- Si(100)-(2×1), with one Cl on each dimer atom, surface Si atom (bonded to 3 Si, and to Br of the adsorbate; 1.9 Å below the adsorbate-free surface's top heavy atom) beside reacted HfBr4 (split into Br3ClHf (with Cl from the slab, with no bond to the surface) and Br (on Si)), coverage 0.85 per nm²: PBEsol ΔSCF on r²SCAN+rVV10 geometries (remark: its lab check passed, but had no case like this; other products may be lower) E_B(Si 2p3/2) (adsorbate-free surface E_vac = 0, calibrated to one experimental line) 105.70 eV, ΔBE(Si 2p3/2) vs. the substrate peak 0.69 eV